Q: What does transition-state theory on PBE0-D3(BJ) give for the gas-phase reaction GeH3(NEt2) → GeH3(NHEt) + C2H4 (remark: not checked against measurements)?
A: The log10 of the high-pressure-limit unimolecular rate constant k∞ in s⁻¹ at 200 °C is -15.8, the log10 of the high-pressure-limit unimolecular rate constant k∞ in s⁻¹ at 300 °C is -10.7 and the log10 of the high-pressure-limit unimolecular rate constant k∞ in s⁻¹ at 400 °C is -7.1.

Q: What does DFT-LDA give for charge-compensated Fe-doped tetragonal Hf0.5Zr0.5O2 (P42/nmc) with Fe on 18.8% of cation sites and vacancies on 4.69% of O sites (relaxed lattice parameters and positions (zero stress), one Hf13Zr13Fe6O61 SQS, no configurational averaging) (remark: not checked against measurements; the tetragonal cell is distorted, and is tetragonal only on average)?
A: The shortest lattice parameter of the pseudocubic cell is 5.010 Å, the pseudocubic lattice parameter bpc, with apc ≤ bpc ≤ cpc is 5.021 Å and the longest pseudocubic lattice parameter is 5.077 Å.

Q: What does r2SCAN+rVV10 with PBEsol's Born charges and ε∞ give for Al-doped rutile TiO2 with 2 Al replacing Ti and 1 O vacancy per 8 formula units (most stable of the arrangements considered, (100) epilayer, +2% equibiaxial strain, symmetry P1, directions of the ideal rutile lattice, one domain at 0 K, strain held constant) (remark: this method missed its lab check; undoped rutile TiO2 comes out much too soft)?
A: The minimum principal static relative permittivity is 27.0, the intermediate principal static relative permittivity is 30.6 and the maximum principal static relative permittivity is 88.9.

Task: estimate the optB88-vdW//rev-vdW-DF2 result for the reaction RhH(CO)4* + O* → RhH(CO)3* + CO2* on Rh(111) (remark: this method puts whole depositions too far uphill; a bond is so stretched that an adsorbate may be little more than its pieces).
Answer: surface reaction energy ΔE, each adsorbate in its own cell -0.21 eV

Task: estimate the r2SCAN-D4//PBE0-D3(BJ) result for the gas-phase reaction [MoO2Cl2]2 → 2 MoO2Cl2 (remark: not checked against measurements; the dimer is a loose pair).
Answer: ΔH_diss at 298 K 24.9 kJ mol⁻¹

Task: estimate the r2SCAN-D4//ωB97X-D3(BJ) result for e + Rh(CO)(N2) → N2 + Rh(CO)+ + 2e (dissociative ionization, gas phase) (remark: not checked against measurements).
Answer: 0 K thermochemical limit for the reaction 8.95 eV

Q: What does HSE give for V_O near the SiO2/4H-SiC(1-100) interface (a-SiO2 side, 1.2 Å from interface 2, site with 2 Si nearest neighbors) (remark: one site in one model; a metastable level; the defect moves or rebonds away from this site; this method missed its lab check)?
A: The vertical -1-to--2 level measured from the valence band maximum of 4H-SiC is 3.02 eV, the ionic relaxation energy in charge state -2 after a vertical transition from charge state -1 is 0.62 eV, the vertical -2-to--1 level measured from the valence band maximum of 4H-SiC is 1.74 eV, the ionic relaxation energy in charge state -1 after a vertical transition from charge state -2 is 0.65 eV and the configuration coordinate displacement ΔQ for the -1/-2 transition is 2.0 amu^½ Å.

Task: estimate the r2SCAN on r2SCAN+rVV10 geometries result for an Al atom (in AlCl2; bonded to 2 Cl, and to 2 N and Al of the surface) of reacted AlCl3 (split into AlCl2 (on Al and N) and Cl (on Al)) on clean (10-10) surface of AlN (adsorption density 1.08 nm⁻²) (remark: other products may be lower).
Answer: ground-state partial charge on Al from Bader analysis 2.38 e, Bader charge on core-ionised Al, counting the hole's positive charge 2.54 e and adsorbate's uptake of Bader electrons in response to core ionisation (overstates the charge transfer) 0.47

Task: estimate the HISS result for an O vacancy in amorphous In-Ga oxide (In:Ga = 1:2) (180-atom sample no. 4, Fermi level at the conduction band minimum, against ½O2) (remark: a learned potential made the glass; not checked against measurements; corrected for the glass's own relaxation).
Answer: E_f + Em (lowest formation energy, long-range migration barrier), q = +2 4.98 eV

Task: estimate the PBEsol (partly with r2SCAN force constants) + T-matrix and Boltzmann transport result for Na_{Si} in 4H-CSi (4H, Si(k) site, q = -3, defect concentration 1×10²⁰ cm⁻³, free-carrier scattering neglected, directionally averaged) (remark: the same calculation in r2SCAN missed its lab check on dopants that give free carriers; the defect's scattering is probably a little low; from a small supercell, whose images affect the defect strongly).
Answer: κ_lat at room temperature with the defect modeled as a pure force-constant perturbation 201 W/(m K)

Q: What does r²SCAN give for Mg_{i} in zincblende InP (defect charge of +2)?
A: The radial distance R of the 4 nearest P atoms from Mg is 2.55 Å, the force constant k of the Mg–P stretch (4 nearest P atoms) is 3.1 eV/Å², the radial distance R of the 6 nearest In atoms from Mg is 3.13 Å and the force constant k of the Mg–In stretch (6 nearest In atoms) is 1.7 eV/Å².

Q: What does r²SCAN give for the (32-52) twin boundary of hexagonal close-packed Hf (remark: not checked against measurements)?
A: The bulk cleavage energy on the grain boundary planes is 4.18 J m-2.

Task: estimate the transition-state theory on optB88-vdW//r2SCAN+rVV10 result for the reaction WCl5 → WCl4* + Cl* at a full inhibitor layer of bis(dimethylamino)dimethylsilane (bound by SiMe2(NMe2)2 → SiC4H12N* + C2H6N*; 1.3 per nm²) on bare W(110) slab (cell footprint 1.48 nm², gas pressure set to 10 Pa) (remark: not checked against measurements; from a constrained structure, not a true saddle; the adsorbed precursor is ionized, so this holds only at about one per cell; the rate leaves out the wait in a deeper state, so may be far too fast; the top may be a constrained point on the way into the layer; with estimated vibrations).
Answer: log10 of the net rate per site in s⁻¹ at 250 °C, ignoring competing reactions 4.1, log10 of the net rate per site in s⁻¹ at 400 °C, ignoring competing reactions 4.0 and log10 of the net rate per site in s⁻¹ at 550 °C, ignoring competing reactions 3.9

Task: estimate the a collision-limit estimate on r2SCAN-D4//PBE0-D3(BJ) result for the gas-phase reaction HfCl3(OH) → HfCl2(OH) + Cl (remark: not checked against measurements).
Answer: log10 of an upper bound on the high-pressure rate constant in s⁻¹ at 200 °C -39.0, log10 of an upper bound on the high-pressure rate constant in s⁻¹ at 300 °C -29.2 and log10 of an upper bound on the high-pressure rate constant in s⁻¹ at 400 °C -22.4

Task: estimate the transition-state theory on r2SCAN+rVV10 result for one CO molecule in phosphosilicate glass with one P to eight Si (modelled as Si32P4O74) (remark: not checked against measurements; the glass is a bond-switching model; uncertain by an order of magnitude or more; a real film may be far more permeable; in some cells what the saddle joins is unconfirmed, or the top is approximate, as no saddle converged).
Answer: log10 permeability in mol/(m s Pa) at 25 °C (dilute-gas limit, median of 5 cells) -28.6, log10 permeability in mol/(m s Pa) at 200 °C (dilute-gas limit, median of 5 cells) -23.8, log10 permeability in mol/(m s Pa) at 400 °C (dilute-gas limit, median of 5 cells) -21.3 and log10 permeability in mol/(m s Pa) at 900 °C (dilute-gas limit, median of 5 cells) -18.7

Task: estimate the r2SCAN+rVV10 on rescaled rev-vdW-DF2 geometries result for Al substituting for one Si atom at a depth of 3.0 Å in Co/Si-terminated CoSi(100) (remark: the same calculation in rev-vdW-DF2 missed its lab check on pure metals; the slab may have a lower magnetic state; the clean slab may be magnetic).
Answer: substitutional formation energy E_form (Al supplied by solid aluminum, Si removed to solid silicon) 0.07 eV

Task: estimate the HSE06-D3(BJ)//r2SCAN+rVV10 result for the reaction O-H* + Zr(NMe2)4 → O-Zr(NMe2)3* + HNMe2 (Zr(NMe2)4 = tetrakis(dimethylamido)zirconium) at a full inhibitor layer of (dimethylamino)trimethylsilane (bound by SiMe3(NMe2) + H* → SiC3H9* + C2H7N; 2.8 per nm²) on amorphous SiO2 with 4.1 OH per nm² (1.45 nm² cell) (remark: not checked against measurements; one patch of a glass that a learned potential made; the slab has a lower form).
Answer: ETS relative to the separated reactants 0.91 eV, activation barrier from the adsorbed state 1.68 eV, energy of the adsorbed products relative to the separated reactants 0.17 eV and ΔE_rxn (separated reactants → separated products) 0.24 eV

Q: What does HSE give for Pd_{Sn} in rutile O2Sn (P42/mnm, No. 136)?
A: The 0–0 transition energy for electron capture starting from charge state +1 is 2.65 eV, the lattice reorganization energy λ (e⁻ capture, initial q = +1) is 0.77 eV, the mean energy of the phonons coupled to electron capture by a center of charge +1 is 77 meV, the lower limit on the Huang–Rhys factor for electron capture by a center of charge +1 is 9.9, the classical electron capture barrier ΔEb (initial charge +1) is 1.16 eV and the vertical emission energy for radiative electron capture by the +1 state is 1.89 eV.

Q: What does r2SCAN-D4/SMD//B3LYP-D4 give for aqueous acid attack by H3O⁺ on cluster-modeled SiO2 (Si(OSiH3)3-OSiH3) with hydrolytic Si-O bond rupture (plus 3 explicit H2O, etchant conc. 1 M, proceeding associatively on a path other than the lowest found) (remark: this method missed its lab check; probably too high, as the hydronium must stay beside the bond)?
A: The Gibbs free energy barrier at 25 °C (largest rise from the reactants or any preceding minimum) is 96.5 kJ mol⁻¹.

Q: What does r²SCAN give for an O atom (of a hydroxyl; neighbours Zn at 1.95 Å (which has 4 O), Zn at 2.04 Å (2 O), Zn at 2.08 Å (5 O); H at 0.995 Å; 0.99 Å from the defect) at interstitial H (charge -1; as a hydroxyl; nearest metals Zn at 2.4 Å, Zn at 2.5 Å, Zn at 2.6 Å, Zn at 2.8 Å and Ga at 2.8 Å) in amorphous Ga-Zn oxide (Ga:Zn = 2:1) (remark: not checked against measurements; a learned potential made the glass; metals trap two of the electrons, and in HSE06 such forms are almost never as stable as charge +1; includes a lasting rearrangement of the glass; without the cell's charged background, about 0.2 eV higher per unit of positive charge; with the core hole its sign may differ)?
A: The initial-state contribution to the O 1s binding energy shift from the average over O atoms in the defect-free film is 0.42 eV and the initial-state O 1s core-level shift (CLS) from the same atom's binding energy in the pristine structure is 1.66 eV.

Q: What does r2SCAN+rVV10 give for B-doped layered hexagonal AlN (16.7% of cation sites, layers held flat) (film constrained in plane to the (0001) net of the wurtzite phase, equibiaxial strain -3%, alloy modeled by one Al40B8N48 SQS)?
A: The effective coordination of Al atoms is 3.4, the mean bond distance of Al to its bonded neighbours is 1.802 Å, the effective coordination of B atoms is 3.0, the mean bond distance of B to its bonded neighbours is 1.460 Å, the effective coordination of N atoms is 2.8 and the mean bond distance of N to its bonded neighbours is 1.686 Å.

Task: estimate the HSE06 on r2SCAN+rVV10 geometries result for the polar Pca2₁ phase of Hf0.5Zr0.5O2 with 18.8 cat.% Ti (zero pressure, single Hf13Zr13Ti6O64 SQS realization, lowest switching path found with all atoms free to move independently, 32 f.u.) (remark: not checked against measurements).
Answer: polarization reversal barrier 13.9 meV per formula unit

Q: What does HSE give for substitutional N on the O site in amorphous Ga-Zn-O (Ga:Zn = 1:5) (at an O site with original Zn–O bond lengths of 1.85, 1.94, 2.02 and 2.44 Å) (remark: a learned potential made the glass; not checked against measurements, and a related check on crystals missed; one site in one model; includes a lasting rearrangement of the glass)?
A: The (+/-) level relative to the valence band maximum is 1.65 eV.

Task: estimate the ωB97M-V/SMD//B3LYP-D4 with 12 explicit outer waters result for aqueous [Zr(NH3)(OH)2(H2O)5]²⁺ (dodecahedral, singlet).
Answer: total intrinsic atomic orbital (IAO) charge on the outer waters 0.45 e